Calculated properties

Compound	Symmetry	Method	Remark	Highest phonon wavenumber at q = 0 (without LO–TO splitting) [cm-1]
potassium aluminum zirconium oxide (KAlZr$_{2}$O$_{6}$)	No. 123	MACE-MPA-0 (machine-learned potential)	without LO-TO splitting	773